PBEsol on HSE06 geometries gives a C dangling bond (backed by three Si) with N in place of the C (charge 0; 0.9 Å into the 4H-SiC from the interface at the C face (000-1) of 4H-SiC; nearest its centre are N at 0.0 Å, Si at 1.8 Å and Si at 1.8 Å) in a stack of SiO<sub>2</sub> on the basal planes of 4H-SiC (remark: atoms' shifts narrowly missed their lab check; one small model of the interface) an initial-state Si 2p binding-energy shift caused by the defect (mean over 3 atoms 1.8 Å from the defect's centre) of 0.36 eV, an initial-state C 1s binding-energy shift caused by the defect (mean over 3 atoms 2.9 Å from the defect's centre) of -0.04 eV, an initial-state C 1s binding-energy shift caused by the defect (mean over 3 atoms 3.0 Å from the defect's centre) of 0.10 eV, an initial-state C 1s binding-energy shift caused by the defect (mean over 3 atoms 3.1 Å from the defect's centre) of 0.11 eV, an initial-state O 1s binding-energy shift caused by the defect (mean over 2 atoms 3.3 Å from the defect's centre) of -0.04 eV and an initial-state Si 2p binding-energy shift caused by the defect (mean over 2 atoms 3.4 Å from the defect's centre) of 0.00 eV.

PBEsol on HSE06 geometries predicts that a Si vacancy (charge -1; spin moment 1 μB; 7.7 Å into the Si from the interface; nearest its centre are Si at 1.2 Å, Si at 2.1 Å and Si at 2.1 Å) in a stack of SiO2 on Si(001) under 1.5% biaxial compression (remark: atoms' shifts narrowly missed their lab check; one small model of the interface) has an initial-state Si 2p binding-energy shift caused by the defect (one atom 4.3 Å from the defect's centre) of -0.28 eV.